DFT results

formula & symmetry & system & theory & remark & substitution energy [eV] \\
\hline
tetragonal Ni$_{4}$AuAl$_{3}$ & P4/mmm, #123 & Pb-on-Al substitution (site 1 of 3), substituted fraction x = 1/12 & r²SCAN+SOC & - & 3.34 \\
tetragonal TaW$_{2}$ & I4/mmm, #139 & Ti-on-W substitution, substituted fraction x = 1/18 & r²SCAN+SOC & doubtful: it includes the strain energy of another functional's geometry & 0.43 \\
hexagonal Zr$_{5}$NiSb$_{3}$ & P6$_{3}$/mcm, #193 & Ta-on-Zr substitution (8-fold site), substituted fraction x = 1/20 & OFR2 & doubtful: it includes the strain energy of another functional's geometry & 1.25 \\
Y3Ag2Al7 & C2/m & Ni substituting for Al (6-fold site), 1 in 21 & hybrid DFT (HSE06) & - & 0.02 \\
cubic TiW$_{7}$ & Im-3m, #229 & Hf-on-Ti substitution, substituted fraction x = 1/4 & DFT (PBEsol) & - & 0.60 \\
orthorhombic Sc$_{3}$Ni$_{4}$Ge$_{4}$ & Immm, #71 & Si-on-Ge substitution (9-fold site), substituted fraction x = 1/12 & OFR2 & doubtful: it includes the strain energy of another functional's geometry & -0.04 \\
monoclinic WMo$_{3}$P$_{6}$As$_{2}$ & Cm, #8 & Sn-on-P substitution (site 2 of 6), substituted fraction x = 1/18 & hybrid DFT (HSE06) & - & 2.57 \\
A15 V$_{3}$Ge & Pm-3n, #223 & Ru-on-Ge substitution, substituted fraction x = 1/8 & DFT (r2SCAN) & - & 0.24 \\